PET-MAD-S 1.6 (machine-learned potential) gives the (110) surface of SrLa4Ag5 (P4/mmm) (5.3 Å film) (remark: doubtful: the cells may differ in a second way, such as a distortion that only some of them made, so their differences needn't come from the stated change) a surface energy of 0.72 J/m².